| formula | symmetry | method | average bond length from Zr to its 3 closest atoms [Å] | average bond length from Hf to its 3 closest atoms [Å] |
|---|---|---|---|---|
| Hf7ZrC2N2 | C2 | r²SCAN | 2.291 | 2.244 |